DFT results

TiSb₄ [#72]
functional: HSE06+D3(BJ)
computed electronic band gap: 0.00 eV

In2Ga2AsSb3 [P4mm]
functional: DFT (PBEsol)
atomic volume: 24.5 A^3/atom

Zr2WSi2 [P4/mbm], +2.4% biaxial strain in the (001) plane
functional: DFT (LDA)
density of states within about 0.2 eV of the Fermi energy: 0.350 states/eV per atom

LuInAl₂O₆ [#123], constrained to the LuBiAl₂O₆ lattice
functional: HISS
computed lowest direct band-gap energy E_dir: 1.609 eV

HfRh₅Ni₂ [#139]
functional: PET-OMat-S (machine-learned potential)
GH: 98.59 GPa
modulus of elasticity (Hill average): 255.9 GPa
elastic constant C11: 308.2 GPa
elastic constant C12: 160.1 GPa
elastic constant C13: 171.3 GPa
elastic constant C33: 279.2 GPa

In2Ga3As5 [Imm2], +3% biaxial strain in the (001) plane
functional: MACE-MPA-0 (machine-learned potential)
total energy per atom referenced to zero strain: 8.306 meV per atom
average in-plane stress (tensile positive): 1.724 GPa

NbMo₂S₃Se₃ [#156], +1% [1-100] uniaxial strain
functional: rev-vdW-DF2
atomic volume: 19.6 A^3/atom

AlB₄N₅ [#82]
functional: RPA@r²SCAN
remark: doubtful: it includes the strain energy of another functional's geometry
ΔHf: -1.17 eV atom⁻¹

Fe3Ag5CoNi [Pm]
functional: PBEsol+DMFT
long-time d-shell moment in the paramagnet (maximum over sites): 2.673 μB
max. instantaneous d moment: 2.802 μB

NaCaIrH₆ [#119]
functional: DFT (PBEsol)
atomic volume: 10.1 A^3/atom

CuHg2GaS4 [Fmm2]
functional: DFT (LDA)
remark: doubtful: it includes the strain energy of another functional's geometry
energy per atom referenced to the I-4 atomic arrangement: 16.20 meV per atom

Cs₄BeAsP [#160]
functional: DFT (r2SCAN)
CBM effective mass: 0.35 m₀

TeSe [#1], +1% [100] uniaxial strain, lateral dimensions fixed
functional: rev-vdW-DF2
remark: doubtful: it relaxed to a cell whose proportions differ from the given one's by over 8%
computed electronic band gap: 0.20 eV
measured: unstrained Se0.5Te0.5 (alloy, P3121): optical gap = 0.75 eV (approximate, nominal composition, optical absorption)

ordered Hg₀.₅Zn₀.₅Se₀.₅Te₀.₅ [#31]
functional: DFT (r2SCAN)
atomic volume: 28.6 A^3/atom

MgZr2Pt4Zn [R-3m]
functional: MS-PBEl
density of states within about 0.2 eV of the Fermi energy: 0.504 states/eV per atom

ordered Sr₀.₅Ca₀.₅Pt₂Sb₂ [#99], biaxial ε∥ = +4.5%, (001) plane
functional: WC
remark: doubtful
density of states within about 0.2 eV of the Fermi energy: 0.521 states/eV per atom